Computed values

Ti₂Nb₂AgCu₅ (No. 99) | DFT-PBEsol | average volume per atom: 14.3 Å³ per atom
Mn4CuGaC2 (P-6m2) | DFT-r2SCAN | electronic density of states near the Fermi level (within about 0.2 eV): 0.314 states/eV per atom | spin polarisation of the electronic states near the Fermi level: -44.47 % | largest on-site spin moment: 2.905 Bohr magnetons
MnCu₃Zn₄ (No. 123), biaxially strained by +0.75% in the (100) plane | DFT-r2SCAN | magnetization M: 0.47 μB/atom
Ti4AgAl5 (P4/mmm), +1.6% uniaxial strain along [001] | DFT-r2SCAN | lattice parameter a: 2.823 Å | c: 20.30 Å | mass density: 4.459 g/cm³ | average nearest-neighbor distance ⟨d_NN⟩: 2.816 Å | distance from silver to the closest atom in its first coordination shell: 2.823 Å | longest Ag–neighbour distance in the first coordination sphere: 2.858 Å
MoRu5 (Cmmm), +2% biaxial strain in the (001) plane, other dimensions held | DFT-r2SCAN | average nearest-neighbor distance ⟨d_NN⟩: 2.702 Å | distance from ruthenium to the closest atom in its first coordination shell: 2.692 Å | longest Ru–neighbour distance in the first coordination sphere: 2.784 Å
SrB₂O₃F₂ (No. 157) | HSE06+BSE | refractive index at 589 nm including excitonic effects: 1.718
WC-type niobium nitride (No. 187), shear strain of +1.5% between the [11̄00] and [0001] directions | DFT (LDA) | electronic density of states near the Fermi level (within about 0.2 eV): 0.130 states/eV per atom
Pt3AuPd2Cu6 (I4mm), -1.5% biaxial strain in the (100) plane | PET-OMat-S (machine-learned potential) | average volume per atom: 13.7 Å³ per atom
Ba2Sc2O5 (P4/mmm), at 9 GPa | DFT-HSE06 (remark: doubtful) | hole effective mass (harmonic mean over directions): 1.104 m₀
Re₂AlGaSi₂ (No. 11) | DFT-HSE06 | mass density: 10.83 g/cm³ | average nearest-neighbor distance ⟨d_NN⟩: 2.556 Å
B2NSb, sheet, +0.75% biaxial strain in its plane | DFT (LDA) | electron affinity (EA): 4.64 eV
Ni2AgS4 (P2/m) | MACE-MPA-0 (machine-learned potential) | B_0: 78 GPa
GaBPAs (No. 160), (0001) biaxial strain, ε_∥ = +2.4%, ε_⊥ = 0 | DFT-r2SCAN | computed VBM–CBM gap: 1.12 eV
BaCaAl2O5 (Cm) | DFT-r2SCAN (remark: doubtful) | hole effective mass (harmonic mean over directions): 1.706 m₀
SrVMnP2 (I-4m2) | DFT-HSE06 (remark: doubtful: it includes the strain energy of another functional's geometry) | E_form: -0.90 eV per atom
CaAlGe (P-6m2), on the lattice of BaAlGe | LDA+SOC | computed VBM–CBM gap: 0.00 eV
Ti₃S₅Te (No. 157) | rev-vdW-DF2 | E_form: -1.34 eV per atom
Sr5N2Se2 (C2/m) | DFT-r2SCAN | hole effective mass (harmonic mean over directions): 1.682 m₀
YPt₂Al (No. 194) | PET-MAD-S 1.6 (machine-learned potential) | minimum optical phonon frequency ω_min at the Γ point (imaginary modes negative): 62.87 1/cm
NbW₃SSe₇ (No. 156), 3 GPa | r2SCAN+D3(BJ) | computed VBM–CBM gap: 0.00 eV
SrTa₂P₂O₁₁ (No. 8) | rSCAN (remark: doubtful: it includes the strain energy of another functional's geometry) | E_form: -2.98 eV per atom
Ga₂Si₂P₃Br₃, atomically thin sheet | mTASK | computed E_g (direct): 3.260 eV
sodium hexafluoroscandate (No. 225) | DFT-PBEsol | computed VBM–CBM gap: 5.67 eV
AuSn₄ (No. 88) | DFT-r2SCAN | lattice parameter a: 6.347 Å | c: 13.00 Å | mass density: 8.520 g/cm³ | average nearest-neighbor distance ⟨d_NN⟩: 2.911 Å; vs observed: AuSn4 (η, PtSn4 type, Aea2): density 9.2 g/cm³